At the optB88-vdW level, tetragonal CdSnO2 (P4/nmm) (at 2 GPa) shows a mean electron effective mass of 0.63 electron masses.
At the PBE+U level, trigonal PbZnSSe (P3m1) shows a mean electron effective mass of 0.38 electron masses.
At the GGA-PBEsol level, cubic ordered Cd0.5Zn0.5In2O4 (F-43m) (at 20 GPa) shows a mean electron effective mass of 0.21 electron masses.
At the DFT-LDA level, trigonal YIn5N6 (P-3m1) shows a mean electron effective mass of 0.09 electron masses.
At the GGA-PBE level, tetragonal hafnium germanate (I41md) shows a mean electron effective mass of 0.33 electron masses.
According to GGA-PBE, monoclinic Ba2Bi2O5 (P21/c) has a mean electron effective mass of 0.67 electron masses.
According to vdW-DF-C09, SnGe2SiO8 (Imm2) (at 4 GPa) has a mean electron effective mass of 0.26 electron masses.
At the GGA-PBEsol level, a 2D sheet of Bi2Te2Se (+0.75% in-plane biaxial strain) shows a mean electron effective mass of 0.09 electron masses.
According to r²SCAN, monoclinic ordered Hg0.125Mg0.875Te (Pm) has a mean electron effective mass of 0.20 electron masses.
According to DFT-LDA, tetragonal PbAl2HfO6 (P4/mmm) has a mean electron effective mass of 0.49 electron masses.
At the rSCAN level, hexagonal LiCaP (P-62m) (ε_biax = +2% in the (0001) plane) shows a mean electron effective mass of 0.39 electron masses.
At the GGA-PBE level, marcasite FeS2 (Pnnm) (+1.6% uniaxial strain along [001], other dimensions held) shows a mean electron effective mass of 1.49 electron masses.